Calculated properties

DFT (r2SCAN) run on cubic SrTiO3 (Pm-3m) with Hf on 6.25% of the Ti sites (1.0×10²¹ cm⁻³), periodic array of neutral dopants, at the undoped r2SCAN lattice, site symmetry m-3m (remark: not checked against measurements; forms that distort the whole host were lower) finished: mean nearest-neighbor distance of Hf = 2.021 Å, displacement of Hf from the lattice site = 0.00 Å, mean nearest-neighbor distance of the replaced atom in the undoped host = 1.953 Å